Computed values

formula & case & theory & remark & mean W-O bond length between added atoms and the substrate [Å] \\
\hline
W(100) (bcc) + 8.1 at./nm² O (random deposition + anneal) & averaged over 2 independent structures, in-plane cell area 161 Å² & r2SCAN & the bare face reconstructs in this cell & 1.99 \\